Computed values

formula & case & method & shortest distance from the central manganese atom to a ligand carbon atom [Å] & longest Mn–C distance from the central atom to a ligand [Å] & distance between the manganese and phosphorus atoms [Å] & angle C-Mn-C [degrees] & θ(C-Mn-Cp) [degrees] & C-Mn-P bond angle (min.) [degrees] \\
\hline
gaseous MnCp(CO)2(PH3)⁺ & doublet, cation of: dicarbonyl(cyclopentadienyl)(phosphine)manganese & ωB97X-D3(BJ) & 1.878 & 2.166 & 2.297 & 87 & 123 & 94 \\